formula & space group & method & DOS at the Fermi level [per eV per atom] \\
\hline
Ta$_{5}$GaAlSn & Fmmm & DFT-r2SCAN & 0.58 \\
CaScPt$_{2}$Zn & I$\bar{4}$m2 & DFT-r2SCAN & 0.41 \\